DFT results

crystal, system, theory, remark, "orientationally averaged static dielectric constant, clamped cell", "static ε^S33 in the film frame, long axis at ~55° and twofold axis at ~55° to the film normal, normal within the obtuse monoclinic angle", one third of the trace of the optical dielectric tensor, lowest principal static κ at fixed strain, intermediate principal component of the static permittivity tensor (clamped), largest principal static dielectric constant at fixed strain
monoclinic HfO₂ (P21/c) alloyed with Ti at 6.25% of the metal sites, "in-plane lattice fixed to the polar phase's (111) plane at +2% biaxial strain, most stable orientation of this phase, one Hf₃₀Ti₂O₆₄ special quasirandom structure", DFT (PBEsol), not checked against measurements, 20.7, 21.7, 5.27, 16.4, 22.4, 23.3